At the r²SCANh level, Hg2Mg4SeTe5 [P3m1] (+1.6% uniaxial strain along [11-20]) shows a calculated band gap of 0.72 eV.